Formula  Space group  Method  Atomic volume [Å³ per atom]
Sc2InAl3Mg3O12  Cm  PET-OMat-S (machine-learned potential)  11.2